DFT results

At the r2SCAN+rVV10 level, amorphous Si81B19 oxide (remark: a learned potential made the glass; the cells have voids) shows a mean Born charge (B) of 2.16 e, a mean Born charge (O) of -1.57 e and a mean Born charge (Si) of 3.19 e. At the r2SCAN+rVV10 level, non-crystalline Hf0.66Y0.34O1.11N0.48 (remark: a learned potential made the glass) shows a density of 8.258 g/cm³, a Young's modulus of 140.397 GPa, a mean coordination of the cations of 5.987, a mean bond length of 2.193 Å and a formation energy of -3.135 eV/atom. At the r2SCAN+rVV10 level, amorphous ZrO2 (remark: a learned potential made the glass; this method failed its lab check; its conductivities tend to be low) shows a Allen-Feldman thermal conductivity (100 K) of 0.504 W/(m K), a Allen-Feldman thermal conductivity (150 K) of 0.728 W/(m K), a Allen-Feldman thermal conductivity (200 K) of 0.887 W/(m K), a Allen-Feldman thermal conductivity (250 K) of 0.997 W/(m K), a Allen-Feldman thermal conductivity (400 K) of 1.17 W/(m K) and a Allen-Feldman thermal conductivity (500 K) of 1.22 W/(m K). At the r2SCAN+rVV10 level, non-crystalline HfO2–ZrO2–Lu2O3 (83.2 mol% HfO2, 11.6 mol% ZrO2, 5.3 mol% Lu2O3) (remark: a learned potential made the glass) shows a harmonic heat capacity (500 K) of 0.330 J/(g K) and a harmonic heat capacity (600 K) of 0.340 J/(g K). At the r2SCAN meta-GGA level, amorphous Nb26Pb16Te58 oxide (remark: a learned potential made the glass) shows a static dielectric constant of 24.504. At the r2SCAN meta-GGA level, a-Fe56Ga9B35 (at.%) (remark: a learned potential made the glass; this method failed its lab check) shows a vibrational thermal conductivity at 300 K of 0.72 W/(m K). At the r2SCAN+rVV10 level, non-crystalline As20Sb20Se60 (remark: a learned potential made the glass) shows a density of 4.85 g/cm³. At the r2SCAN+rVV10 level, non-crystalline SiO2–CaO–MgO (68 mol% SiO2, 26 mol% CaO, 6 mol% MgO) (remark: a learned potential made the glass) shows a density of 2.564 g/cm³, a Young's modulus of 66.423 GPa, a mean coordination of the cations of 4.551, a mean bond length of 1.907 Å and a formation energy of -3.083 eV/atom. At the r2SCAN+rVV10 level, non-crystalline Hf0.54Al0.46O0.81N0.64 (remark: a learned potential made the glass) shows a harmonic heat capacity (100 K) of 0.124 J/(g K), a harmonic heat capacity (150 K) of 0.191 J/(g K), a harmonic heat capacity (200 K) of 0.249 J/(g K), a harmonic heat capacity (250 K) of 0.294 J/(g K), a harmonic heat capacity (300 K) of 0.329 J/(g K) and a harmonic heat capacity (400 K) of 0.376 J/(g K). According to r2SCAN meta-GGA, a-Zr59Co41 (at.%) (remark: a learned potential made the glass) has a density of 7.345 g/cm³, a mean coordination of 12.267, a mean bond length of 2.939 Å and a formation energy of -0.089 eV/atom. At the r2SCAN meta-GGA level, non-crystalline Si0.94Ti0.06O1.66N0.23 (remark: a learned potential made the glass) shows a theoretical gap with tail states of 2.440 eV. According to r2SCAN+rVV10, non-crystalline H21N33Si46 (density 2.543 g/cm³) (remark: a learned potential made the glass; this method failed its lab check; its conductivities tend to be low) has a Allen-Feldman thermal conductivity (600 K) of 1.10 W/(m K). At the r2SCAN+rVV10 level, non-crystalline SiO2–Nb2O5–La2O3 (81 mol% SiO2, 16.1 mol% Nb2O5, 3 mol% La2O3) (remark: a learned potential made the glass; the cells have voids) shows an electronic dielectric constant of 2.63 and a static dielectric constant of 6.29. At the r2SCAN+rVV10 level, non-crystalline In2O3–ZnO–Ga2O3–Al2O3 (21.9 mol% In2O3, 43.8 mol% ZnO, 20.3 mol% Ga2O3, 14.1 mol% Al2O3) (remark: a learned potential made the glass; this method failed its lab check; its conductivities tend to be low) shows a Allen-Feldman thermal conductivity (600 K) of 0.892 W/(m K). According to r2SCAN+rVV10, non-crystalline HfO2–Ta2O5–SiO2 (63.6 mol% HfO2, 15.6 mol% Ta2O5, 20.8 mol% SiO2) (remark: a learned potential made the glass) has an electronic dielectric constant of 3.84 and a static dielectric constant of 14.5. At the r2SCAN+rVV10 level, non-crystalline In2O3–SnO2–ZrO2 (37 mol% In2O3, 42.5 mol% SnO2, 20.5 mol% ZrO2) (remark: a learned potential made the glass) shows an electronic dielectric constant of 4.38 and a static dielectric constant of 17.4.